First-principles data

At the MS-PBEl level, TaMoVCrC$_{2}$ (P4mm) (+1% uniaxial deformation along [110]) shows a density of states within about 0.2 eV of the Fermi level of 0.506 states/eV per atom, an energy relative to the unstrained cell of 1.960 meV/atom and a uniaxial stress, positive in tension of 5.580 GPa.